DFT results

Task: estimate the PBEsol result for the (10-10) LiIO$_3$ surface in No. 173 (film 9.4 angstroms in thickness).
Answer: calculated direct band gap 3.879 eV

Task: estimate the LDA result for the (010) InGa$_3$PAs$_3$ surface in No. 1 (film 4.0 angstroms in thickness) (remark: doubtful: it includes the strain energy of another functional's geometry).
Answer: surface energy γ 0.62 J/m2

Q: What does BLYP give for V$_3$Mn in No. 225 (remark: doubtful: it includes the strain energy of another functional's geometry)?
A: The E$_{form}$ is -0.12 eV/atom.

Q: What does TASK give for a (0001) surface slab of La$_2$Pd$_6$P (around 11 Å in thickness, indices relative to the ordered structure's axes, outermost Pd exchanged for Ni)?
A: The E$_{vac}$ − E$_F$ is 3.24 eV.

Q: What does rVV10 give for an atomically thin sheet of TeO$_3$ in No. 12 (thickness 1 layer)?
A: The harmonic mean of the directional hole effective masses is 5.621 m₀.

Q: What does PBEsol give for MnNiZnCd$_5$ in No. 38?
A: The net magnetic moment μ is 0.43 μ_B/atom.

Q: What does HSE06 give for Cu substituting for Ag in chalcopyrite AgGaSe2 in I-42d (1 in 10)?
A: The substitutional energy is -0.10 eV.

Q: What does r²SCAN give for the point defect Sr$_\text{i}^{0}$ in SrMgPd$_2$Ga in No. 119 (pure-element reservoirs, 25-atom supercell)?
A: The formation energy is 2.59 eV.

Q: What does r²SCAN give for the (100) surface of YMn2GeSi in I4mm (7.7 Å film)?
A: The calculated E$_g$ is 0.00 eV.

Q: What does SOGGA give for the (11-20) Y$_4$PdCu$_2$Zn surface in No. 166 (film 12.2 angstroms in thickness) (remark: doubtful: it includes the strain energy of another functional's geometry)?
A: The surface energy γ is 1.26 J/m2.

Q: What does HSEsol give for the (110) BaAs$_3$ surface in No. 14 (film 9.9 angstroms in thickness)?
A: The E$_{vac}$ − E$_F$ is 3.58 eV.

Task: estimate the HSE12s result for the (001) CaCuBi surface in No. 129 (film 13.8 angstroms in thickness) (remark: doubtful: it includes the strain energy of another functional's geometry).
Answer: surface energy γ 0.36 J/m2

Q: What does PBEsol give for Nb$_2$RuCo$_3$ in No. 194?
A: The lowest zone-center optical phonon frequency (negative if imaginary) is 61.41 cm^-1.

Q: What does SevenNet-0 (machine-learned potential) give for Pr$_2$BiO$_2$ in No. 139?
A: The mean atomic volume is 23.3 A^3/atom.

Q: What does LDA give for MgZn$_5$S$_5$Se in No. 8?
A: The calculated largest E$_g$ near the Fermi energy is 2.046 eV and the calculated highest occupied to lowest unoccupied eigenvalue gap is 2.046 eV.

Task: estimate the r²SCAN+rVV10 result for the (101) Ba$_3$Lu$_2$O$_6$ surface in No. 139 (film 12.6 angstroms in thickness).
Answer: VBM depth below vacuum 4.19 eV

Q: What does PBEsol give for the point defect Vac$_\text{Ti}^{0}$ (site 5 of 5) in Zr$_2$Ti$_6$Si$_7$Ge in No. 8 (periodic cell with 32 atoms)?
A: The electronic DOS in a window of about ±0.4 eV centered on the Fermi energy is 0.471 states/eV per atom.

Task: estimate the vdW-DF-cx result for SrMg$_4$ in No. 87 (remark: doubtful: it includes the strain energy of another functional's geometry).
Answer: E$_{form}$ -0.03 eV/atom

Q: What does HSE06 give for a (10-10) surface slab of YCuPb (about 8 Å thick, with gold in place of the outermost copper) (remark: doubtful)?
A: The electronic DOS in a window of about ±0.2 eV centered on the Fermi energy is 0.434 states/eV per atom.

Task: estimate the LDA result for the point defect Ge$_\text{Al}$ in Ga$_3$AlNP$_3$ in No. 25 (site fraction 1/4) (remark: doubtful: it includes the strain energy of another functional's geometry).
Answer: substitutional energy 1.71 eV

Q: What does SCAN give for the point defect La$_\text{Hf}$ in 1T-HfTe$_2$ (site fraction 1/9)?
A: The electronic DOS in a window of about ±0.4 eV centered on the Fermi energy is 0.203 states/eV per atom.

Task: estimate the HISS result for Ta$_2$BSe$_2$ in No. 166.
Answer: calculated E$_g$ 0.00 eV

Task: estimate the MACE-MPA-0 (machine-learned potential) result for the point defect Zn$_\text{Y}^{0}$ (14-fold site) in Y$_3$RhZn$_2$ in No. 123 (pure-element reservoirs, 24-atom supercell).
Answer: formation energy 0.95 eV

Task: estimate the PBEsol result for Ni$_6$In$_2$Sn$_3$Sb in No. 25.
Answer: elastic Debye temperature θ$_D$ 316.6 K